First-principles data

## Ir3Ru (Pm-3m)
PBEsol results
near-Fermi-level density of states (DOS, window half-width ≈ 0.4 eV): 0.924 states/eV per atom
G_Hill: 252.5 GPa
E_Hill: 620.6 GPa
frequency of the highest optical mode at Γ in the computed cell: 197.6 cm^-1
mixing enthalpy (reference states: Ir and Ru, both in space group Fm-3m): -57.70 meV atom⁻¹
Poisson's ratio (Hill): 0.229

## AlGa2As2Sb (I-4m2)
PBEsol results
remark: without LO-TO splitting
highest Γ-point phonon frequency: 354 cm^-1

## L10 AlTi, P = 20 GPa
WC results
in-plane ρλ product: 7.079 10⁻¹⁶ Ω m²
bulk resistivity × MFP, c direction: 9.286 10⁻¹⁶ Ω m²

## rocksalt CaS (Fm-3m), P = 4 GPa
LDA results
static εr: 10.7
experiment: CaS (Fm-3m) at ambient pressure: static permittivity 9.3

## 8H-SiC, initialized in form 1 of P63mc
PBEsol results
relative energy vs. the sphalerite-type polymorph: -0.78 meV atom⁻¹

## RuIrGeV (P4mm)
r2SCAN results
mass density: 12.62 g/cm3
mean nearest-neighbour distance: 2.589 Å
a-axis length: 2.858 Å
length of lattice vector c: 6.711 Å
⟨dNN⟩ (V site, 8-fold coordination): 2.673 Å

## ScIn2N3 (P-3m1)
PET-OMat-S (machine-learned potential) results
bulk modulus B0: 172 GPa

## L12 Al3Li
PBEsol results
mass density: 2.278 g/cm3
mean nearest-neighbour distance: 2.829 Å
a-axis length: 4.001 Å
⟨dNN⟩ (Li site, 12-fold coordination): 2.829 Å
experiment: a = 4.01 Å (δ' (L12))